Calculated properties

transition-state theory on ωB97M-V//r²SCAN+rVV10 predicts that the reaction O-H* + Y(MeCp)3 → O-Y(MeCp)2* + MeCpH (Y(MeCp)3 = tris(methylcyclopentadienyl)yttrium) at a full inhibitor layer of aniline (bound by aniline + OH* → C6H6N* + H2O; 4.2 per nm²) on amorphous HfO<sub>2</sub> with 6.7 OH/nm² (in-plane cell area 1.19 nm², pressure of the gas 10 Pa) (remark: not checked against measurements; a surface atom is drawn up, over an unknown barrier; from a constrained structure, not a true saddle; one patch of a glass that a learned potential made; the final products' energy is unknown; with estimated vibrations) has a log10 of the net rate per site in s⁻¹ at 150 °C, ignoring competing reactions of -34.1, a log10 of the net rate per site in s⁻¹ at 250 °C, ignoring competing reactions of -28.2 and a log10 of the net rate per site in s⁻¹ at 350 °C, ignoring competing reactions of -24.2. optB88-vdW//r²SCAN+rVV10 gives the reaction C2H5O* → C2H5* + O* at a full inhibitor layer of ethanol (bound by EtOH → C2H5O* + ½ H2; 6.7 per nm²) on bare (100) face of TiN (1.78 nm² periodic slab model) (remark: r2SCAN+rVV10 missed its lab check on layers' densities and losses; the products may lie far above their lowest places) a reaction energy excluding product desorption of 0.84 eV.